Mg2AgInS4 (space group Fmm2) by AM05 -> cell volume per atom 23.8 Å3/atom
Au6Cu7 (space group R-3m) by MACE-MPA-0 (machine-learned potential) -> cell volume per atom 14.8 Å3/atom
In$_{4}$La$_{3}$Mg$_{2}$ (space group C2/m, monoclinic) by PET-OMAD-S (machine-learned potential) -> cell volume per atom 26.9 Å3/atom
AgLa$_{2}$Si$_{3}$ (space group P$\bar{6}$m2, hexagonal) by DFT-r2SCAN -> cell volume per atom 22.8 Å3/atom